KGdZnTe₃ in Cmcm by r²SCAN+rVV10 => heat of formation -1.26 eV per atom
BiMn₂Cl₈ in P-1 by r²SCAN+U+rVV10 => heat of formation -1.26 eV per atom
Zr5Sn3N in P63/mcm by r2SCAN => heat of formation -0.95 eV per atom
Y5Rh4Ga in P4/mmm by r2SCAN => heat of formation -0.83 eV per atom
K₃Cu₂NiF₉ in C2 by r²SCAN+U => heat of formation -2.49 eV per atom
LiBaAsF6 in P312 by r2SCAN => heat of formation -2.99 eV per atom
CsNiSbCl6 in P312 by r²SCAN+U+rVV10 => heat of formation -1.27 eV per atom
Cs2AgBr3Cl in Amm2 by r²SCAN+rVV10 => heat of formation -1.38 eV per atom
MgNbFeIr in F-43m by r2SCAN => heat of formation -0.25 eV per atom
Y₂Ga₃Ge₂ in C2/m by r2SCAN => heat of formation -0.58 eV per atom
K2PuPd3H12 in R-3m by r2SCAN => heat of formation -0.26 eV per atom
Y3BO6 in Cmc21 by r2SCAN => heat of formation -3.55 eV per atom
MnZr₂S₄ in Cm by r2SCAN => heat of formation -1.58 eV per atom
Zr₃Mn₃Ge₂Si in P-62m by r2SCAN => heat of formation -0.74 eV per atom
Ba8Zn2Ga in C2/m by r2SCAN => heat of formation -0.13 eV per atom
Rb₂NpO₂F₄ in C2/m by r²SCAN+U => heat of formation -3.18 eV per atom
TmMn₄Al₈ in I4/mmm by r2SCAN => heat of formation -0.37 eV per atom
La₃IrZn in Fmmm by r2SCAN => heat of formation -0.49 eV per atom
Ho5Ni2In4 in Pbam by r2SCAN => heat of formation -0.62 eV per atom
Cs₃LiHg₂F₉ in P-3m1 by r2SCAN => heat of formation -2.32 eV per atom
Na₂RaAs₄ in C2/c by r²SCAN+rVV10 => heat of formation -0.62 eV per atom
Sr₃Ag₉Zn₂ in Immm by r2SCAN => heat of formation -0.19 eV per atom
MgMnO(PO4) in Cc by r²SCAN+U => heat of formation -2.56 eV per atom
SbO2(OH) in Fdd2 by r2SCAN => heat of formation -1.28 eV per atom